Simulation summary

[r2SCAN on r2SCAN+rVV10 geometries] bare NiSi(010), in the setting Pnma, whose b is the shortest axis, surface Ni atom (bonded to 4 Si, and to C of the adsorbate; 0.1 Å above the adsorbate-free surface's top heavy atom) beside intact adsorbed Co(CO)3(NO), coverage 0.89 per nm² (remark: the thin slab distorts; the surface is metastable, as it has a lower form; partly dissociated, with a bond stretched by over 18%; a bond of the surface opens): Bader charge on Ni in the ground state = -0.29 e, Bader charge on Ni in the core-hole state, including the charge of the hole = 0.04 e